First-principles data

Calculations on Cu<sub>3</sub>AsS<sub>4</sub> (#215) with HISS (remark: doubtful: the result may owe much to the strain of another method's geometry) yield a density of states within about 0.4 eV of the Fermi level of 0.100 states/eV per atom.
Calculations on BaSrNiBiO6 (I-4m2) with vdW-DF2 yield a density of states within about 0.4 eV of the Fermi level of 0.347 states/eV per atom.
Calculations on the neutral point defect V<sub>C</sub> (site 1 of 7) in Ta<sub>4</sub>Hf<sub>3</sub>C<sub>7</sub> (#1) (42-atom simulation cell) with r²SCAN yield a density of states within about 0.4 eV of the Fermi level of 0.229 states/eV per atom.
With HSE, we obtain for the neutral point defect V<sub>C</sub> in NbTaC (#156) (27-atom simulation cell) a density of states within about 0.4 eV of the Fermi level of 0.294 states/eV per atom.
With HSE, we obtain for the point defect In<sub>Mg</sub> in Pt<sub>9</sub>YMg<sub>2</sub> (#123) (on 1 of 4 sublattice sites) a density of states within about 0.4 eV of the Fermi level of 0.588 states/eV per atom.
With BEEF-vdW, we obtain for AlIr<sub>3</sub>V<sub>2</sub> (#123) a density of states within about 0.4 eV of the Fermi level of 0.815 states/eV per atom.
Calculations on a neutral Pd interstitial in SrPd2Bi2 (P-1) (30-atom cell) with HSE yield a density of states within about 0.4 eV of the Fermi level of 0.373 states/eV per atom.
Calculations on Zr<sub>2</sub>MgN (#160) with GGA-PBEsol yield a density of states within about 0.4 eV of the Fermi level of 0.651 states/eV per atom.
With rMS-RPBEl, we obtain for the neutral point defect Zn<sub>Cu</sub> (site 2 of 2) in Al<sub>3</sub>ZnCu<sub>4</sub> (#51) (32-atom simulation cell) a density of states within about 0.4 eV of the Fermi level of 0.207 states/eV per atom.
With r2SCAN+SOC, we obtain for the neutral point defect Sr<sub>La</sub> (site 2 of 3) in Au<sub>4</sub>La<sub>3</sub>Sr (#123) (32-atom simulation cell) a density of states within about 0.4 eV of the Fermi level of 0.706 states/eV per atom.
With vdW-DF3-opt1, we obtain for NiAs-type TiSe (P63/mmc) a density of states within about 0.4 eV of the Fermi level of 0.649 states/eV per atom.
With GFN1-xTB (tight binding), we obtain for a neutral C vacancy (site 3 of 3) in Ge7Si2C3 (Cm) (36-atom cell) a density of states within about 0.4 eV of the Fermi level of 0.152 states/eV per atom.
With HISS, we obtain for Ge substituting for As in RuPdAs (F-43m) (1 in 16) a density of states within about 0.4 eV of the Fermi level of 0.335 states/eV per atom.
With r²SCAN, we obtain for the neutral point defect V<sub>Te</sub> in Sc<sub>4</sub>C<sub>2</sub>SbTe (#187) (32-atom simulation cell) a density of states within about 0.4 eV of the Fermi level of 0.384 states/eV per atom.
With OFR2, we obtain for Ag<sub>2</sub>SbTe<sub>2</sub>Se (#36) a density of states within about 0.4 eV of the Fermi level of 0.613 states/eV per atom.
With HSE, we obtain for a neutral Co vacancy (12-fold site) in Zr4Co7Ge3Si3 (R3m) (34-atom cell) (remark: doubtful: the average over energy may be far from the value at the Fermi level itself, and can even change the other way) a density of states within about 0.4 eV of the Fermi level of 0.310 states/eV per atom.
With r²SCAN, we obtain for Y2NiPdAs2 (Pmc21) a density of states within about 0.4 eV of the Fermi level of 0.362 states/eV per atom.
Calculations on the point defect Fe<sub>Pt</sub> in fluorite-type Sn<sub>2</sub>Pt (on 1 of 8 sublattice sites) with r2SCAN+SOC (remark: doubtful) yield a density of states within about 0.4 eV of the Fermi level of 0.309 states/eV per atom.
With GGA-PBEsol, we obtain for the neutral point defect P<sub>Ga</sub> (site 3 of 5) in Ga<sub>5</sub>N<sub>3</sub>P<sub>2</sub> (#160) (30-atom simulation cell) (remark: doubtful: the cell's symmetry or starting geometry may have kept it from a lower structure) a density of states within about 0.4 eV of the Fermi level of 0.148 states/eV per atom.
With vdW-DF3-opt1, we obtain for Mo<sub>2</sub>Ta (#164) a density of states within about 0.4 eV of the Fermi level of 0.570 states/eV per atom.
Calculations on ordered Hf<sub>0.5</sub>Zr<sub>0.5</sub>Ga<sub>3</sub> (#123) with TM yield a density of states within about 0.4 eV of the Fermi level of 0.399 states/eV per atom.
With HISS, we obtain for CuHfP2 (P4/nmm) a density of states within about 0.4 eV of the Fermi level of 0.210 states/eV per atom.
Calculations on the point defect La<sub>Ca</sub> (next to 10 Cu and 2 Zn) in ZnCu<sub>3</sub>Ca<sub>2</sub> (#69) (on 1 of 12 sublattice sites) with BEEF-vdW yield a density of states within about 0.4 eV of the Fermi level of 0.508 states/eV per atom.
With r2SCAN+rVV10, we obtain for CoAl<sub>7</sub>Ir<sub>8</sub> (#227) (two solute atoms far from each other) a density of states within about 0.4 eV of the Fermi level of 0.173 states/eV per atom, a spin polarisation near the Fermi level of -0.04 %, a net spin moment of the cell of 4.88 μB and a largest spin moment on one atom of 2.035 μB.
Calculations on a neutral Zn vacancy in Sc4AgZn2Al (R-3m) (32-atom cell) with r2SCAN+D3(BJ)-ATM yield a density of states within about 0.4 eV of the Fermi level of 0.736 states/eV per atom.
Calculations on Ga substituting for In (site 3 of 3) in Sc3In5 (Cmmm) (1 in 20) with HSE yield a density of states within about 0.4 eV of the Fermi level of 0.456 states/eV per atom.
With r2SCAN+D3(BJ), we obtain for CaPd4P2 (P42/mnm) a density of states within about 0.4 eV of the Fermi level of 0.486 states/eV per atom.
Calculations on the point defect In<sub>Zn</sub> (next to 12 Zn) in Zn<sub>7</sub>Pd (#225) (on 1 of 28 sublattice sites) with BEEF-vdW yield a density of states within about 0.4 eV of the Fermi level of 0.297 states/eV per atom.
With HSE, we obtain for Pb substituting for Ag (site 2 of 3) in Ag5Cu3 (P4/mmm) (1 in 20) (remark: doubtful) a density of states within about 0.4 eV of the Fermi level of 0.257 states/eV per atom.
With TM, we obtain for 3R-niobium diselenide a density of states within about 0.4 eV of the Fermi level of 0.731 states/eV per atom.
With HSE, we obtain for Pt<sub>2</sub>CaB<sub>2</sub>C (#139) a density of states within about 0.4 eV of the Fermi level of 0.130 states/eV per atom.
With r²SCAN, we obtain for Ge substituting for Si in Fe6AlSi (P4/mmm) (1 in 4) a density of states within about 0.4 eV of the Fermi level of 0.452 states/eV per atom, a spin polarisation near the Fermi level of -13.25 %, a net spin moment of the cell of 58.08 μB and a largest spin moment on one atom of 2.625 μB.